Relaxed structures from a DFT study of atomic F adsorbed on Si-terminated MnP-type RhSi(011) (axes b < a < c) precovered with 7.6 F per nm²

They can include metastable forms and reference structures, such as a clean host or a free molecule. Learned potentials proposed many of the starting structures, and made any amorphous part.

A slab (F12Rh48Si48), relaxed in rev-vdW-DF2 with the first 48 atoms held:
108
Lattice="13.2151 0 0 -5.5688 11.9845 0 0 0 22.5" pbc="T T F"
Si 12.645 1.027 6
Si 5.431 1.414 6
Si 7.949 4.023 6
Si 0.735 4.41 6
Si 3.253 7.019 6
Si 9.255 7.406 6
Si -1.443 10.016 6
Si 4.559 10.403 6
Rh 10.353 0.718 6.726
Rh 1.421 2.201 6.726
Rh 5.657 3.714 6.726
Rh 9.94 5.197 6.726
Rh 0.961 6.71 6.726
Rh 5.244 8.194 6.726
Rh -3.735 9.707 6.726
Rh 0.548 11.19 6.726
Rh 3.475 0.243 6.992
Rh 7.711 1.756 6.992
Rh -1.221 3.239 6.992
Rh 3.015 4.752 6.992
Rh 7.298 6.235 6.992
Rh -1.681 7.748 6.992
Rh 2.602 9.231 6.992
Rh 6.838 10.744 6.992
Si 3.701 2.543 7.718
Si 9.702 2.93 7.718
Si -0.995 5.539 7.718
Si 5.006 5.926 7.718
Si 7.524 8.535 7.718
Si 0.31 8.922 7.718
Si 2.828 11.531 7.718
Si -4.386 11.918 7.718
Si 0.161 2.173 8.795
Si 6.162 2.559 8.795
Si 8.68 5.169 8.795
Si 1.466 5.556 8.795
Si 3.984 8.165 8.795
Si -3.23 8.552 8.795
Si -0.712 11.161 8.795
Si 5.289 11.548 8.795
Rh 6.848 0.35 9.521
Rh 11.084 1.863 9.521
Rh 2.152 3.346 9.521
Rh 6.388 4.859 9.521
Rh -2.544 6.343 9.521
Rh 1.692 7.856 9.521
Rh 5.975 9.339 9.521
Rh -3.004 10.852 9.521
Rh 4.227 1.386 9.734
Rh 8.431 2.925 9.724
Rh -0.469 4.382 9.734
Rh 3.735 5.921 9.724
Rh 8.05 7.378 9.734
Rh -0.961 8.918 9.725
Rh 3.354 10.374 9.734
Rh 7.558 11.914 9.724
Si 9.119 0.719 10.49
Si 1.936 1.081 10.505
Si 4.423 3.715 10.49
Si 10.455 4.077 10.505
Si -0.273 6.711 10.491
Si 5.759 7.073 10.505
Si 8.246 9.707 10.49
Si 1.063 10.069 10.505
Si 5.606 0.478 11.636
Si 0.909 3.474 11.636
Si 9.429 6.47 11.636
Si 4.733 9.467 11.636
Si 11.664 0.779 11.686
Si 6.968 3.775 11.686
Si 2.272 6.771 11.686
Si -2.424 9.767 11.686
Rh 3.276 0.06 12.195
Rh 7.721 1.541 12.243
Rh -1.42 3.056 12.195
Rh 3.025 4.537 12.243
Rh 7.099 6.053 12.195
Rh -1.671 7.533 12.243
Rh 2.403 9.049 12.195
Rh 6.848 10.529 12.243
Rh 5.05 2.707 12.449
Rh 0.354 5.702 12.449
Rh 8.873 8.699 12.449
Rh 4.178 11.695 12.449
Rh 0.747 1.195 12.474
Rh 9.266 4.191 12.474
Rh 4.57 7.188 12.474
Rh -0.126 10.184 12.474
Si 9.845 1.991 13.359
Si 5.149 4.987 13.359
Si 0.453 7.984 13.359
Si -4.243 10.98 13.359
Si 2.338 2.662 13.666
Si -2.359 5.659 13.666
Si 6.161 8.654 13.666
Si 1.465 11.651 13.666
F 3.538 1.842 14.44
F -1.158 4.838 14.439
F 7.361 7.834 14.44
F 2.665 10.83 14.44
F 6.207 0.238 14.924
F 10.077 1.914 14.948
F 1.511 3.234 14.923
F 5.381 4.91 14.948
F 10.03 6.231 14.924
F 0.685 7.906 14.948
F 5.334 9.226 14.923
F -4.011 10.902 14.948

A slab (F12Rh48Si48), relaxed in rev-vdW-DF2 with the first 48 atoms held:
108
Lattice="13.2151 0 0 -5.5688 11.9845 0 0 0 22.5" pbc="T T F"
Si 12.645 1.027 6
Si 5.431 1.414 6
Si 7.949 4.023 6
Si 0.735 4.41 6
Si 3.253 7.019 6
Si 9.255 7.406 6
Si -1.443 10.016 6
Si 4.559 10.403 6
Rh 10.353 0.718 6.726
Rh 1.421 2.201 6.726
Rh 5.657 3.714 6.726
Rh 9.94 5.197 6.726
Rh 0.961 6.71 6.726
Rh 5.244 8.194 6.726
Rh -3.735 9.707 6.726
Rh 0.548 11.19 6.726
Rh 3.475 0.243 6.992
Rh 7.711 1.756 6.992
Rh -1.221 3.239 6.992
Rh 3.015 4.752 6.992
Rh 7.298 6.235 6.992
Rh -1.681 7.748 6.992
Rh 2.602 9.231 6.992
Rh 6.838 10.744 6.992
Si 3.701 2.543 7.718
Si 9.702 2.93 7.718
Si -0.995 5.539 7.718
Si 5.006 5.926 7.718
Si 7.524 8.535 7.718
Si 0.31 8.922 7.718
Si 2.828 11.531 7.718
Si -4.386 11.918 7.718
Si 0.161 2.173 8.795
Si 6.162 2.559 8.795
Si 8.68 5.169 8.795
Si 1.466 5.556 8.795
Si 3.984 8.165 8.795
Si -3.23 8.552 8.795
Si -0.712 11.161 8.795
Si 5.289 11.548 8.795
Rh 6.848 0.35 9.521
Rh 11.084 1.863 9.521
Rh 2.152 3.346 9.521
Rh 6.388 4.859 9.521
Rh -2.544 6.343 9.521
Rh 1.692 7.856 9.521
Rh 5.975 9.339 9.521
Rh -3.004 10.852 9.521
Rh 8.43 2.931 9.711
Rh -0.479 4.379 9.749
Rh 3.737 5.924 9.722
Rh 8.059 7.401 9.738
Rh -0.962 8.915 9.665
Rh 3.368 10.384 9.714
Rh 7.556 11.931 9.694
Rh 4.219 1.356 9.8
Si 8.269 9.743 10.428
Si 1.06 10.057 10.419
Si 9.111 0.724 10.484
Si 1.959 1.068 10.511
Si 4.421 3.72 10.478
Si 10.449 4.074 10.52
Si -0.267 6.73 10.473
Si 5.752 7.073 10.483
Si 11.664 0.822 11.628
Si 0.906 3.501 11.623
Si 9.423 6.475 11.639
Si 5.499 0.412 11.743
Si 6.94 3.8 11.697
Si 2.265 6.776 11.69
Si 4.757 9.463 11.732
Rh 6.835 10.579 12.141
Rh 7.656 1.54 12.157
Rh -1.381 3.074 12.188
Rh 3.012 4.544 12.232
Rh 7.13 6.186 12.215
Rh 2.427 9.159 12.157
Rh -2.492 11.498 12.157
Rh -1.772 7.497 12.304
Rh 0.75 1.199 12.425
Rh 5.018 2.698 12.429
Rh 0.325 5.729 12.437
Rh 4.533 7.167 12.444
Rh 8.917 8.79 12.432
Rh -0.146 10.105 12.425
Rh 9.234 4.16 12.472
Rh 4.138 11.701 12.481
Si 1.832 11.275 13.245
Si 5.175 4.993 13.318
Si 0.556 7.954 13.321
Si 6.612 8.354 13.257
Si -2.213 9.465 13.45
Si -4.478 11.056 13.47
Si 2.328 2.651 13.644
Si 9.604 1.956 13.655
Si -2.484 5.669 13.722
F 11.169 2.153 14.245
F 3.531 1.793 14.36
F -1.208 4.951 14.458
F 1.673 11.369 14.841
F 1.526 3.214 14.919
F 5.387 4.91 14.909
F 0.752 7.877 14.914
F 6.498 8.464 14.856
F 9.882 6.19 14.983
F 8.871 2.004 15.086
F -2.134 9.537 15.051
F -4.522 11.094 15.069

A slab (F12Rh48Si48), relaxed in rev-vdW-DF2 with the first 48 atoms held:
108
Lattice="13.2151 0 0 -5.5688 11.9845 0 0 0 22.5" pbc="T T F"
Si 12.645 1.027 6
Si 5.431 1.414 6
Si 7.949 4.023 6
Si 0.735 4.41 6
Si 3.253 7.019 6
Si 9.255 7.406 6
Si -1.443 10.016 6
Si 4.559 10.403 6
Rh 10.353 0.718 6.726
Rh 1.421 2.201 6.726
Rh 5.657 3.714 6.726
Rh 9.94 5.197 6.726
Rh 0.961 6.71 6.726
Rh 5.244 8.194 6.726
Rh -3.735 9.707 6.726
Rh 0.548 11.19 6.726
Rh 3.475 0.243 6.992
Rh 7.711 1.756 6.992
Rh -1.221 3.239 6.992
Rh 3.015 4.752 6.992
Rh 7.298 6.235 6.992
Rh -1.681 7.748 6.992
Rh 2.602 9.231 6.992
Rh 6.838 10.744 6.992
Si 3.701 2.543 7.718
Si 9.702 2.93 7.718
Si -0.995 5.539 7.718
Si 5.006 5.926 7.718
Si 7.524 8.535 7.718
Si 0.31 8.922 7.718
Si 2.828 11.531 7.718
Si -4.386 11.918 7.718
Si 0.161 2.173 8.795
Si 6.162 2.559 8.795
Si 8.68 5.169 8.795
Si 1.466 5.556 8.795
Si 3.984 8.165 8.795
Si -3.23 8.552 8.795
Si -0.712 11.161 8.795
Si 5.289 11.548 8.795
Rh 6.848 0.35 9.521
Rh 11.084 1.863 9.521
Rh 2.152 3.346 9.521
Rh 6.388 4.859 9.521
Rh -2.544 6.343 9.521
Rh 1.692 7.856 9.521
Rh 5.975 9.339 9.521
Rh -3.004 10.852 9.521
Rh 4.234 1.39 9.713
Rh 8.432 2.929 9.722
Rh -0.467 4.379 9.737
Rh 3.736 5.921 9.739
Rh 8.051 7.378 9.727
Rh -0.96 8.924 9.725
Rh 3.347 10.368 9.734
Rh 7.577 11.937 9.774
Si 9.105 0.715 10.479
Si 1.956 1.096 10.479
Si 4.418 3.721 10.478
Si 10.454 4.082 10.505
Si -0.27 6.711 10.487
Si 5.763 7.072 10.504
Si 8.257 9.695 10.489
Si 1.056 10.069 10.511
Si 5.609 0.439 11.635
Si 9.445 6.484 11.639
Si 4.697 9.44 11.63
Si 11.595 0.728 11.665
Si 0.908 3.438 11.651
Si 7.006 3.816 11.695
Si 2.277 6.718 11.706
Si -2.431 9.796 11.703
Rh 3.251 0.205 12.216
Rh 7.706 1.554 12.224
Rh 11.767 3.024 12.178
Rh 7.121 6.099 12.196
Rh -1.656 7.546 12.241
Rh 2.375 9.01 12.185
Rh 6.809 10.463 12.225
Rh 3.016 4.47 12.258
Rh 0.598 1.108 12.375
Rh 5.057 2.642 12.4
Rh 0.34 5.67 12.438
Rh 4.132 11.67 12.442
Rh 9.281 4.209 12.486
Rh 4.567 7.171 12.473
Rh 8.874 8.705 12.463
Rh -0.146 10.185 12.489
Si 9.818 1.982 13.346
Si 5.197 4.954 13.3
Si -4.225 10.974 13.337
Si 0.458 7.959 13.361
Si 2.939 2.227 13.632
Si -2.318 5.652 13.66
Si 6.156 8.634 13.681
Si 1.465 11.657 13.661
F 1.436 2.215 14.355
F -1.127 4.824 14.445
F 2.675 10.823 14.409
F 7.36 7.843 14.474
F 6.238 0.243 14.937
F 10.053 1.885 14.934
F 5.45 4.858 14.885
F 10.083 6.244 14.918
F 5.304 9.202 14.925
F -4.074 10.972 14.938
F 3.804 2.177 14.994
F 0.675 7.866 14.952

A slab (F12Rh48Si48), relaxed in rev-vdW-DF2 with the first 48 atoms held:
108
Lattice="13.2151 0 0 -5.5688 11.9845 0 0 0 22.5" pbc="T T F"
Si 12.645 1.027 6
Si 5.431 1.414 6
Si 7.949 4.023 6
Si 0.735 4.41 6
Si 3.253 7.019 6
Si 9.255 7.406 6
Si -1.443 10.016 6
Si 4.559 10.403 6
Rh 10.353 0.718 6.726
Rh 1.421 2.201 6.726
Rh 5.657 3.714 6.726
Rh 9.94 5.197 6.726
Rh 0.961 6.71 6.726
Rh 5.244 8.194 6.726
Rh -3.735 9.707 6.726
Rh 0.548 11.19 6.726
Rh 3.475 0.243 6.992
Rh 7.711 1.756 6.992
Rh -1.221 3.239 6.992
Rh 3.015 4.752 6.992
Rh 7.298 6.235 6.992
Rh -1.681 7.748 6.992
Rh 2.602 9.231 6.992
Rh 6.838 10.744 6.992
Si 3.701 2.543 7.718
Si 9.702 2.93 7.718
Si -0.995 5.539 7.718
Si 5.006 5.926 7.718
Si 7.524 8.535 7.718
Si 0.31 8.922 7.718
Si 2.828 11.531 7.718
Si -4.386 11.918 7.718
Si 0.161 2.173 8.795
Si 6.162 2.559 8.795
Si 8.68 5.169 8.795
Si 1.466 5.556 8.795
Si 3.984 8.165 8.795
Si -3.23 8.552 8.795
Si -0.712 11.161 8.795
Si 5.289 11.548 8.795
Rh 6.848 0.35 9.521
Rh 11.084 1.863 9.521
Rh 2.152 3.346 9.521
Rh 6.388 4.859 9.521
Rh -2.544 6.343 9.521
Rh 1.692 7.856 9.521
Rh 5.975 9.339 9.521
Rh -3.004 10.852 9.521
Rh 4.228 1.379 9.716
Rh -0.47 4.379 9.748
Rh 3.738 5.925 9.736
Rh 8.059 7.383 9.719
Rh -0.962 8.912 9.722
Rh 3.372 10.393 9.719
Rh 7.562 11.926 9.741
Rh 8.456 2.958 9.757
Si 9.131 0.722 10.473
Si 1.944 1.08 10.492
Si 4.403 3.706 10.457
Si 10.47 4.096 10.53
Si -0.28 6.723 10.451
Si 5.759 7.087 10.477
Si 8.243 9.707 10.517
Si 1.075 10.063 10.464
Si 0.93 3.389 11.626
Si -2.414 9.709 11.636
Si 5.585 0.391 11.693
Si 11.719 0.825 11.675
Si 6.904 3.785 11.69
Si 9.445 6.402 11.671
Si 2.312 6.84 11.693
Si 4.793 9.477 11.723
Rh 7.631 1.522 12.133
Rh 3.263 0.069 12.192
Rh -1.366 3.235 12.238
Rh 2.993 4.59 12.164
Rh 7.107 6.171 12.191
Rh -1.683 7.461 12.242
Rh 2.46 9.199 12.185
Rh 6.802 10.535 12.212
Rh 0.384 5.634 12.348
Rh 4.937 2.591 12.404
Rh 9.097 4.056 12.416
Rh -0.178 10.084 12.415
Rh 0.822 1.258 12.481
Rh 4.547 7.179 12.453
Rh 8.838 8.627 12.481
Rh 4.145 11.717 12.474
Si 5.197 4.949 13.246
Si 0.555 7.939 13.259
Si 6.56 8.308 13.316
Si 1.822 11.279 13.26
Si -1.696 5.395 13.617
Si 9.502 1.863 13.678
Si 2.858 2.026 13.698
Si -3.679 10.657 13.682
F 11.044 2.309 14.207
F 2.389 3.53 14.266
F 10.021 5.053 14.292
F -4.889 11.456 14.466
F 5.321 4.859 14.848
F 0.784 7.834 14.845
F 6.386 8.447 14.911
F -2.813 10.126 14.93
F 1.644 11.401 14.851
F -0.881 5.321 15.007
F 3.202 1.393 15.137
F 8.834 1.855 15.138

A slab (F13Rh48Si48), relaxed in rev-vdW-DF2 with the first 48 atoms held:
109
Lattice="13.2151 0 0 -5.5688 11.9845 0 0 0 22.5" pbc="T T F"
Si 12.645 1.027 6
Si 5.431 1.414 6
Si 7.949 4.023 6
Si 0.735 4.41 6
Si 3.253 7.019 6
Si 9.255 7.406 6
Si -1.443 10.016 6
Si 4.559 10.403 6
Rh 10.353 0.718 6.726
Rh 1.421 2.201 6.726
Rh 5.657 3.714 6.726
Rh 9.94 5.197 6.726
Rh 0.961 6.71 6.726
Rh 5.244 8.194 6.726
Rh -3.735 9.707 6.726
Rh 0.548 11.19 6.726
Rh 3.475 0.243 6.992
Rh 7.711 1.756 6.992
Rh -1.221 3.239 6.992
Rh 3.015 4.752 6.992
Rh 7.298 6.235 6.992
Rh -1.681 7.748 6.992
Rh 2.602 9.231 6.992
Rh 6.838 10.744 6.992
Si 3.701 2.543 7.718
Si 9.702 2.93 7.718
Si -0.995 5.539 7.718
Si 5.006 5.926 7.718
Si 7.524 8.535 7.718
Si 0.31 8.922 7.718
Si 2.828 11.531 7.718
Si -4.386 11.918 7.718
Si 0.161 2.173 8.795
Si 6.162 2.559 8.795
Si 8.68 5.169 8.795
Si 1.466 5.556 8.795
Si 3.984 8.165 8.795
Si -3.23 8.552 8.795
Si -0.712 11.161 8.795
Si 5.289 11.548 8.795
Rh 6.848 0.35 9.521
Rh 11.084 1.863 9.521
Rh 2.152 3.346 9.521
Rh 6.388 4.859 9.521
Rh -2.544 6.343 9.521
Rh 1.692 7.856 9.521
Rh 5.975 9.339 9.521
Rh -3.004 10.852 9.521
Rh 4.231 1.389 9.721
Rh 8.455 2.945 9.737
Rh 3.748 5.944 9.742
Rh 8.071 7.383 9.7
Rh -0.968 8.9 9.728
Rh 3.361 10.381 9.664
Rh -0.472 4.374 9.759
Rh 7.539 11.875 9.784
Si 9.118 0.69 10.443
Si 5.774 7.122 10.424
Si 1.074 10.075 10.421
Si 1.944 1.085 10.473
Si 4.403 3.713 10.476
Si 10.46 4.1 10.526
Si -0.265 6.699 10.486
Si 8.225 9.7 10.523
Si -2.438 9.769 11.624
Si 5.598 0.458 11.689
Si 11.722 0.621 11.685
Si 0.878 3.428 11.7
Si 6.944 3.803 11.683
Si 9.465 6.4 11.661
Si 2.289 6.782 11.696
Rh 7.662 1.545 12.132
Rh 11.775 2.951 12.118
Rh 7.105 6.171 12.138
Rh 3.287 0.139 12.227
Rh 3.015 4.564 12.21
Rh 2.407 9.116 12.211
Rh 6.346 10.121 12.162
Rh -1.728 7.526 12.253
Rh 0.779 1.2 12.418
Rh 4.994 2.654 12.445
Rh 9.134 4.081 12.441
Rh 0.352 5.721 12.445
Rh 4.598 7.334 12.413
Rh -0.187 10.125 12.364
Rh 8.817 8.645 12.46
Rh 4.107 11.749 12.52
Si 5.166 5.058 13.248
Si 2.753 2.314 13.316
Si 0.518 8.012 13.283
Si 1.768 11.293 13.251
Si 4.381 9.535 13.409
Si 6.714 8.105 13.471
Si 9.5 1.901 13.702
Si -3.733 10.719 13.651
F 11.058 2.297 14.213
Si -2.055 6.353 14.271
F 9.927 5.242 14.36
F -5.014 11.464 14.357
F -0.849 5.362 14.737
F 5.333 5 14.845
F 1.565 11.416 14.839
F 2.599 2.445 14.912
F 0.68 7.982 14.883
F -2.878 10.264 14.931
F 4.345 9.629 15.013
F 6.749 8.064 15.072
F 8.832 1.901 15.16
F -2.365 7.273 15.531

A slab (F13Rh48Si48), relaxed in rev-vdW-DF2 with the first 48 atoms held:
109
Lattice="13.2151 0 0 -5.5688 11.9845 0 0 0 22.5" pbc="T T F"
Si 12.645 1.027 6
Si 5.431 1.414 6
Si 7.949 4.023 6
Si 0.735 4.41 6
Si 3.253 7.019 6
Si 9.255 7.406 6
Si -1.443 10.016 6
Si 4.559 10.403 6
Rh 10.353 0.718 6.726
Rh 1.421 2.201 6.726
Rh 5.657 3.714 6.726
Rh 9.94 5.197 6.726
Rh 0.961 6.71 6.726
Rh 5.244 8.194 6.726
Rh -3.735 9.707 6.726
Rh 0.548 11.19 6.726
Rh 3.475 0.243 6.992
Rh 7.711 1.756 6.992
Rh -1.221 3.239 6.992
Rh 3.015 4.752 6.992
Rh 7.298 6.235 6.992
Rh -1.681 7.748 6.992
Rh 2.602 9.231 6.992
Rh 6.838 10.744 6.992
Si 3.701 2.543 7.718
Si 9.702 2.93 7.718
Si -0.995 5.539 7.718
Si 5.006 5.926 7.718
Si 7.524 8.535 7.718
Si 0.31 8.922 7.718
Si 2.828 11.531 7.718
Si -4.386 11.918 7.718
Si 0.161 2.173 8.795
Si 6.162 2.559 8.795
Si 8.68 5.169 8.795
Si 1.466 5.556 8.795
Si 3.984 8.165 8.795
Si -3.23 8.552 8.795
Si -0.712 11.161 8.795
Si 5.289 11.548 8.795
Rh 6.848 0.35 9.521
Rh 11.084 1.863 9.521
Rh 2.152 3.346 9.521
Rh 6.388 4.859 9.521
Rh -2.544 6.343 9.521
Rh 1.692 7.856 9.521
Rh 5.975 9.339 9.521
Rh -3.004 10.852 9.521
Rh 4.23 1.383 9.716
Rh 8.454 2.952 9.746
Rh 3.737 5.923 9.744
Rh 8.06 7.384 9.721
Rh -0.965 8.902 9.731
Rh 3.369 10.387 9.718
Rh 7.564 11.917 9.736
Rh -0.472 4.377 9.758
Si 9.132 0.718 10.47
Si 1.94 1.088 10.495
Si 4.401 3.708 10.466
Si 10.46 4.102 10.529
Si -0.265 6.705 10.476
Si 5.76 7.086 10.472
Si 8.242 9.704 10.52
Si 1.07 10.059 10.451
Si 0.889 3.428 11.636
Si -2.424 9.735 11.626
Si 5.604 0.415 11.69
Si 11.74 0.802 11.655
Si 6.935 3.802 11.692
Si 9.452 6.415 11.674
Si 2.271 6.801 11.678
Si 4.785 9.478 11.722
Rh 7.654 1.539 12.143
Rh 3.282 0.09 12.188
Rh -1.399 3.069 12.171
Rh 2.988 4.576 12.183
Rh 7.109 6.186 12.196
Rh 2.446 9.18 12.175
Rh 6.8 10.533 12.218
Rh -1.715 7.504 12.259
Rh 4.96 2.607 12.414
Rh 9.128 4.083 12.437
Rh 0.366 5.716 12.422
Rh 4.527 7.175 12.434
Rh -0.175 10.109 12.405
Rh 0.855 1.273 12.492
Rh 8.835 8.649 12.497
Rh 4.15 11.72 12.474
Si 5.202 4.962 13.246
Si 0.546 7.993 13.279
Si 6.545 8.31 13.317
Si 1.834 11.281 13.253
Si 9.545 1.884 13.677
Si 2.876 2.045 13.7
Si -3.695 10.696 13.68
F 11.088 2.353 14.198
F 2.404 3.546 14.278
Si -2.037 6.327 14.272
F 9.933 5.229 14.361
F -4.897 11.484 14.487
F -0.835 5.319 14.716
F 5.325 4.886 14.849
F 1.664 11.402 14.845
F 0.742 7.92 14.875
F 6.348 8.44 14.91
F -2.792 10.193 14.911
F 3.234 1.408 15.134
F 8.889 1.862 15.142
F -2.318 7.235 15.547

A slab (F13Rh48Si48), relaxed in rev-vdW-DF2 with the first 48 atoms held:
109
Lattice="13.2151 0 0 -5.5688 11.9845 0 0 0 22.5" pbc="T T F"
Si 12.645 1.027 6
Si 5.431 1.414 6
Si 7.949 4.023 6
Si 0.735 4.41 6
Si 3.253 7.019 6
Si 9.255 7.406 6
Si -1.443 10.016 6
Si 4.559 10.403 6
Rh 10.353 0.718 6.726
Rh 1.421 2.201 6.726
Rh 5.657 3.714 6.726
Rh 9.94 5.197 6.726
Rh 0.961 6.71 6.726
Rh 5.244 8.194 6.726
Rh -3.735 9.707 6.726
Rh 0.548 11.19 6.726
Rh 3.475 0.243 6.992
Rh 7.711 1.756 6.992
Rh -1.221 3.239 6.992
Rh 3.015 4.752 6.992
Rh 7.298 6.235 6.992
Rh -1.681 7.748 6.992
Rh 2.602 9.231 6.992
Rh 6.838 10.744 6.992
Si 3.701 2.543 7.718
Si 9.702 2.93 7.718
Si -0.995 5.539 7.718
Si 5.006 5.926 7.718
Si 7.524 8.535 7.718
Si 0.31 8.922 7.718
Si 2.828 11.531 7.718
Si -4.386 11.918 7.718
Si 0.161 2.173 8.795
Si 6.162 2.559 8.795
Si 8.68 5.169 8.795
Si 1.466 5.556 8.795
Si 3.984 8.165 8.795
Si -3.23 8.552 8.795
Si -0.712 11.161 8.795
Si 5.289 11.548 8.795
Rh 6.848 0.35 9.521
Rh 11.084 1.863 9.521
Rh 2.152 3.346 9.521
Rh 6.388 4.859 9.521
Rh -2.544 6.343 9.521
Rh 1.692 7.856 9.521
Rh 5.975 9.339 9.521
Rh -3.004 10.852 9.521
Rh 4.23 1.383 9.716
Rh 8.454 2.951 9.746
Rh 3.737 5.923 9.744
Rh 8.06 7.384 9.721
Rh -0.965 8.901 9.731
Rh 3.368 10.387 9.717
Rh 7.564 11.917 9.737
Rh -0.472 4.377 9.758
Si 9.132 0.717 10.47
Si 1.941 1.088 10.494
Si 4.401 3.709 10.467
Si 10.461 4.102 10.529
Si -0.265 6.704 10.477
Si 5.76 7.087 10.472
Si 8.243 9.704 10.52
Si 1.07 10.059 10.452
Si 0.889 3.428 11.635
Si -2.424 9.735 11.626
Si 5.604 0.415 11.69
Si 11.739 0.802 11.655
Si 6.935 3.802 11.692
Si 9.453 6.414 11.674
Si 2.271 6.801 11.678
Si 4.785 9.477 11.721
Rh 7.654 1.539 12.143
Rh 3.282 0.089 12.188
Rh -1.399 3.069 12.171
Rh 2.988 4.577 12.184
Rh 7.109 6.186 12.196
Rh 2.446 9.18 12.175
Rh 6.799 10.531 12.218
Rh -1.714 7.504 12.261
Rh 4.96 2.607 12.414
Rh 9.128 4.083 12.438
Rh 0.366 5.716 12.423
Rh 4.527 7.175 12.434
Rh -0.175 10.109 12.405
Rh 0.856 1.274 12.491
Rh 8.835 8.648 12.496
Rh 4.15 11.719 12.474
Si 5.202 4.962 13.247
Si 0.547 7.993 13.28
Si 6.546 8.309 13.318
Si 1.835 11.282 13.253
Si 9.545 1.881 13.678
Si 2.877 2.044 13.699
Si -3.692 10.694 13.679
F 11.087 2.355 14.197
F 2.403 3.546 14.277
Si -2.034 6.327 14.274
F 9.937 5.227 14.361
F -4.896 11.483 14.482
F -0.832 5.321 14.721
F 5.324 4.886 14.849
F 1.664 11.401 14.845
F 0.744 7.92 14.876
F 6.348 8.438 14.911
F -2.793 10.191 14.913
F 3.237 1.41 15.134
F 8.889 1.858 15.143
F -2.319 7.235 15.548

A slab (F13Rh48Si48), relaxed in rev-vdW-DF2 with the first 48 atoms held:
109
Lattice="13.2151 0 0 -5.5688 11.9845 0 0 0 22.5" pbc="T T F"
Si 12.645 1.027 6
Si 5.431 1.414 6
Si 7.949 4.023 6
Si 0.735 4.41 6
Si 3.253 7.019 6
Si 9.255 7.406 6
Si -1.443 10.016 6
Si 4.559 10.403 6
Rh 10.353 0.718 6.726
Rh 1.421 2.201 6.726
Rh 5.657 3.714 6.726
Rh 9.94 5.197 6.726
Rh 0.961 6.71 6.726
Rh 5.244 8.194 6.726
Rh -3.735 9.707 6.726
Rh 0.548 11.19 6.726
Rh 3.475 0.243 6.992
Rh 7.711 1.756 6.992
Rh -1.221 3.239 6.992
Rh 3.015 4.752 6.992
Rh 7.298 6.235 6.992
Rh -1.681 7.748 6.992
Rh 2.602 9.231 6.992
Rh 6.838 10.744 6.992
Si 3.701 2.543 7.718
Si 9.702 2.93 7.718
Si -0.995 5.539 7.718
Si 5.006 5.926 7.718
Si 7.524 8.535 7.718
Si 0.31 8.922 7.718
Si 2.828 11.531 7.718
Si -4.386 11.918 7.718
Si 0.161 2.173 8.795
Si 6.162 2.559 8.795
Si 8.68 5.169 8.795
Si 1.466 5.556 8.795
Si 3.984 8.165 8.795
Si -3.23 8.552 8.795
Si -0.712 11.161 8.795
Si 5.289 11.548 8.795
Rh 6.848 0.35 9.521
Rh 11.084 1.863 9.521
Rh 2.152 3.346 9.521
Rh 6.388 4.859 9.521
Rh -2.544 6.343 9.521
Rh 1.692 7.856 9.521
Rh 5.975 9.339 9.521
Rh -3.004 10.852 9.521
Rh 4.226 1.375 9.744
Rh 8.458 2.949 9.742
Rh 3.749 5.936 9.74
Rh 8.074 7.389 9.724
Rh -0.969 8.903 9.669
Rh 3.361 10.38 9.655
Rh 7.535 11.905 9.724
Rh -0.464 4.386 9.756
Si 9.11 0.683 10.446
Si 8.231 9.734 10.444
Si 1.072 10.053 10.386
Si 1.963 1.032 10.464
Si 4.404 3.713 10.477
Si 10.467 4.101 10.521
Si -0.274 6.734 10.486
Si 5.759 7.137 10.457
Si 11.649 0.744 11.624
Si 5.56 0.441 11.689
Si 0.906 3.506 11.69
Si 6.929 3.786 11.671
Si 9.474 6.407 11.666
Si 2.301 6.794 11.684
Rh 7.652 1.532 12.124
Rh -1.392 3.035 12.13
Rh 7.11 6.157 12.139
Rh 3.022 4.563 12.211
Rh 2.453 9.147 12.183
Rh 6.655 10.431 12.218
Rh 3.241 0.029 12.278
Rh 0.699 1.161 12.361
Rh 4.979 2.636 12.444
Rh 9.126 4.083 12.425
Rh 0.349 5.769 12.447
Rh 4.582 7.254 12.448
Rh -1.767 7.531 12.367
Rh 8.872 8.701 12.388
Rh -0.166 10.147 12.359
Rh 4.134 11.743 12.508
Si 1.796 11.286 13.222
Si 2.708 2.244 13.257
Si 5.177 5.021 13.267
Si 0.577 8.04 13.274
Si 4.562 9.525 13.295
Si -2.307 9.679 13.27
Si -4.525 10.993 13.326
Si 6.76 8.186 13.356
Si 9.506 1.903 13.676
F 11.061 2.32 14.185
Si -2.039 6.259 14.303
F 9.912 5.184 14.364
F -0.835 5.21 14.64
F 1.593 11.388 14.81
F 2.55 2.393 14.851
F 5.389 4.942 14.857
F 0.753 7.993 14.871
F 4.468 9.644 14.903
F -2.149 9.797 14.87
F -4.635 11.098 14.925
F 6.904 8.108 14.952
F 8.844 1.889 15.136
F -2.25 7.069 15.651
